## NaBaIn₂GaP₄ (space group P-42m)
DFT (PBEsol) results
remark: doubtful: it includes the strain energy of another functional's geometry
energy of mixing from NaBaIn3P4 and NaBaGa3P4 in the P-43m structure: -10.87 meV/atom